SnP2Se6 (space group R3, No. 146), at 600 K | r²SCAN+rVV10 | median speed (heat carriers along the worst direction): 1.1 km/s | median lifetime (heat carriers along the worst direction): 13 ps